DFT results

orthorhombic NiSi (No. 59), +2.4% uniaxial strain along [010], other dimensions held; LDA; density of states N(E) averaged over approximately E_F ± 0.2 eV 0.280 states/eV per atom; ⟨v_F⟩ 5.705 10⁵ m/s
rhombohedral YGa3O6 (No. 146); PBE; cell volume per atom 11 A^3/atom
monoclinic Hf2N2O (No. 9); r2SCAN; calculated lowest direct bandgap 2.819 eV
HfO2 (I41/amd), on the lattice of TiO2; GW (G₀W₀@PBEsol); calculated lowest direct bandgap 6.726 eV; vs observed: unstrained HfO2 (phase not stated): smallest direct gap 5.9 eV
rutile GeO2; MACE-MPA-0 (machine-learned potential); K_0 204 GPa; vs observed: bulk modulus 265 GPa (rutile, single crystal, isothermal, K' assumed 4, diamond anvil cell XRD)
orthorhombic SbAlPAs (No. 25); PBEsol (remark: without LO-TO splitting); highest-frequency Γ mode without LO–TO splitting 317 1/cm
scheelite-type CaWO4, -1% biaxial strain in the (001) plane; HSE06@PBE; calculated electronic band gap 5.8 eV
AlGaMgO4 (R3m), +1.2% biaxial strain in the (11-20) plane; PET-MAD-S 1.6 (machine-learned potential); cell volume per atom 10 A^3/atom
trigonal SrV2As2 (No. 164); HSE06; calculated electronic band gap 0.0 eV
orthorhombic YScInN3 (No. 44), +3.6% shear strain between [001] and [100]; r2SCAN+rVV10; strain energy E_s 4.087 meV atom⁻¹; shear stress σ_s 2.803 GPa
orthorhombic Sn2SiGe3 (No. 44), +0.5% biaxial strain in the (001) plane; RPBE; calculated electronic band gap 0.0 eV
monoclinic Ti2SnMoS8 (No. 12); PET-MAD-S 1.6 (machine-learned potential); Voigt–Reuss–Hill shear modulus 28.92 GPa; VRH-averaged elastic modulus E 68.76 GPa
alpha-HAlO2; PBE+D3(BJ); calculated lowest direct bandgap 5.876 eV
hexagonal MgY2Te4 (No. 187), +1% biaxial strain in the (0001) plane; revPBE; calculated electronic band gap 1.2 eV
WMoSe2Te2 (P-6m2); rVV10; K_0 46 GPa
rutile TiO2 (P42/mnm), +2% uniaxial strain along [100]; PBEsol (remark: doubtful); ε_s 574; vs observed: unstrained TiO2 (rutile, P42/mnm): static permittivity 104 (ceramic, microwave frequency)